ωB97M-V//ωB97X-D3(BJ) run on electron-induced dipolar dissociation of gaseous RuO₃F into F⁻ and RuO₃⁺ (remark: not checked against measurements; the double hybrid and the other functionals disagree) finished: E_th (thermochemical, 0 K) = 10.63 eV
r2SCAN on HSE06 geometries run on β-silicon nitride, Pt dopant on a Si site, charge -1, spin 1/2, about C1 symmetry, nucleus: Pt with 4 N at 1.97 to 2.12 Å, part of the defect and with the most spin finished: Voronoi spin population of the atom = 0.527 electrons